Calculated properties

formula; case; theory; remark; screening function (0.45 Å apart); screening function (0.5 Å apart); screening function (0.6 Å apart); screening function (0.7 Å apart); screening function (0.8 Å apart); screening function (0.9 Å apart)
free pair of neutral osmium and mercury atoms; lowest electronic state found, interaction energy divided by the bare nuclear Coulomb repulsion; scalar-relativistic r²SCAN; not checked against measurements; 0.0410; 0.0316; 0.0196; 0.0127; 0.00842; 0.00567